Calculated properties

shorted thin-film capacitor of wurtzite-structured Ga0.67Sc0.33N(0001) with Hf-terminated HfN(111) as top and bottom electrodes, 8 cation planes, ordered alloy with zigzag chains of the minority cation, rock-salt HfN strained to the film, single domain, planes counted from the interface the polarization points away from
functional: r2SCAN+rVV10
remark: not checked against measurements; an interface reacted
mean Bader charge per cation in cation plane 7: 1.24 e
mean Bader charge per cation in cation plane 8: 0.46 e

tetragonal (P4mm) BaTiO3(001) sandwiched between short-circuited Fe(001) electrodes, 16 cation planes thick, ending in TiO2 below and BaO above, bcc Fe strained to fit the film, abrupt single-domain model, polarized away from the top interface, planes counted from the interface that the polarization points away from
functional: r2SCAN+rVV10
remark: not checked against measurements
mean Bader charge per cation in cation plane 7: 1.56 e
mean Bader charge per cation in cation plane 8: 2.29 e
mean Bader charge per cation in cation plane 9: 1.56 e
mean Bader charge per cation in cation plane 10: 2.29 e
mean Bader charge per cation in cation plane 11: 1.56 e
mean Bader charge per cation in cation plane 12: 2.29 e

(001)-oriented polar orthorhombic HfO2 (space group Pca2_1) between short-circuited (0001)-oriented ruthenium electrodes, 8 cation planes thick, hcp Ru strained to fit the film, abrupt single-domain model, polarization counted from cubic fluorite, polarized from bottom to top, with one O moved from the film's outermost layer into the electrode at the bottom interface, one per 79 Å², neutral cell, planes counted from the interface that the polarization points away from
functional: r2SCAN+rVV10
remark: not checked against measurements; the electrode is strained by up to 6.4%; the moved atom left the layer that it was put in
mean Bader charge per cation in cation plane 7: 2.65 e
mean Bader charge per cation in cation plane 8: 2.41 e

ferroelectric Pca2_1 Hf0.5Zr0.5O2(001) film sandwiched between Ti-terminated TiN(111) electrodes under short-circuit conditions, 8 cation planes thick, ordered alloy, rock-salt TiN strained to fit the film, abrupt single-domain model, polarization counted from cubic fluorite, with W in place of all the outermost cations and 1 O added for each outermost cation at its top interface, polarized away from the top interface, planes counted from the interface that the polarization points away from
functional: r2SCAN+rVV10
remark: not checked against measurements; the film became distorted at an interface
mean Bader charge per cation in cation plane 7: 2.55 e
mean Bader charge per cation in cation plane 8: 2.00 e

shorted thin-film capacitor of wurtzite-structured Al0.75Y0.25N(0001) with N-terminated ZrN(111) as top and bottom electrodes, 8 cation planes, ordered alloy with zigzag chains of the minority cation, rock-salt ZrN strained to the film, single domain, planes counted from the interface the polarization points away from
functional: r2SCAN+rVV10
remark: not checked against measurements; an electrode reconstructed; an interface reacted
mean Bader charge per cation in cation plane 7: 2.28 e
mean Bader charge per cation in cation plane 8: 2.28 e

(001)-oriented polar orthorhombic Hf0.5Zr0.5O2 (space group Pca2_1) between short-circuited (110)-oriented tantalum electrodes, 8 cation planes thick, ordered alloy, bcc Ta strained to fit the film, abrupt single-domain model, polarization counted from cubic fluorite, polarized from bottom to top, with one O moved from the film's outermost layer into the electrode at the top interface, one per 79 Å², neutral cell, planes counted from the interface that the polarization points away from
functional: r2SCAN+rVV10
remark: not checked against measurements
mean Bader charge per cation in cation plane 7: 2.66 e
mean Bader charge per cation in cation plane 8: 2.12 e

a shorted capacitor of wurtzite Al0.67Sc0.33N (0001) between Al(111) electrodes, 8 cation planes thick, ordered alloy with zigzag chains of the rarer cation, fcc Al strained to fit the film, abrupt single-domain model, polarized from bottom to top, with one N moved from the film's outermost layer into the electrode at the top interface, one per 55 Å², neutral cell, planes counted from the interface that the polarization points away from
functional: r2SCAN+rVV10
remark: not checked against measurements; an electrode reconstructed
mean Bader charge per cation in cation plane 7: 2.21 e
mean Bader charge per cation in cation plane 8: 1.72 e

a shorted capacitor of polar (Pca21) Hf0.5Zr0.5O2 (001) between Mo(110) electrodes, 8 cation planes thick, ordered alloy, bcc Mo strained to fit the film, abrupt single-domain model, polarization counted from cubic fluorite, with Nb in place of the metal of the electrode's first plane at its top interface, polarized away from the top interface, planes counted from the interface that the polarization points away from
functional: r2SCAN+rVV10
remark: not checked against measurements
mean Bader charge per cation in cation plane 7: 2.66 e
mean Bader charge per cation in cation plane 8: 2.25 e